First-principles data

* Rh10SnPb (C2/m), uniaxial strain ε = +2% along [100]: PET-OMat-S (machine-learned potential) V/N 15 Å³/atom
* Sc2ZrPdCu2Al3 (Amm2): HSE06 (remark: doubtful: it relaxed to a cell whose proportions differ from the given one's by over 8%) V/N 17 Å³/atom
* MgRuGe2O6 (C2/m): MACE-MPA-0 (machine-learned potential) V/N 11 Å³/atom
* Ti3MoIn2 (P4/mmm): r²SCAN+SOC V/N 18 Å³/atom